First-principles data

According to DFT (r2SCAN), CoZr3Se6 (space group R-3) has an enthalpy of formation of -1.37 eV per atom.

According to DFT (r2SCAN), RaRhIrO₆ (space group #149) has an enthalpy of formation of -1.36 eV per atom.

At the DFT (r2SCAN) level, AgTi2S4 (space group Fd-3m) shows an enthalpy of formation of -1.26 eV per atom.

At the DFT (r2SCAN) level, Ca₂AgGa₄Al₃ (space group #115) shows an enthalpy of formation of -0.36 eV per atom.

According to DFT (r2SCAN), ScMg2CSb (space group P4/mmm) has an enthalpy of formation of -0.51 eV per atom.

According to DFT (r2SCAN), TiVPt2 (space group P4/mmm) has an enthalpy of formation of -0.85 eV per atom.

According to DFT (r2SCAN), Y₂NiAuAl₄ (space group #38) has an enthalpy of formation of -0.69 eV per atom.

According to r2SCAN+rVV10, ZnSb₂O₃Cl₂ (space group #62) has an enthalpy of formation of -1.47 eV per atom.

According to DFT (r2SCAN), Dion–Jacobson CsBa₂Ta₃O₁₀ has an enthalpy of formation of -3.17 eV per atom.

According to r2SCAN+rVV10, C₁₅H₁₀Cl₂O₂ (space group #2) has an enthalpy of formation of -0.14 eV per atom.

According to DFT (r2SCAN), TiMo5 (space group Cmmm) has an enthalpy of formation of -0.09 eV per atom.

At the DFT (r2SCAN) level, Hf3Fe8In (space group R3m) shows an enthalpy of formation of -0.19 eV per atom.